Ru(0001) with adsorbed NH3 and no other surface species or termination layer, molecularly adsorbed at 0.99 per nm² by r2SCAN+rVV10 => closest bonding distance of adsorbate N to surface Ru 2.20 Å, largest Δd(N-H) on adsorption 0.003 Å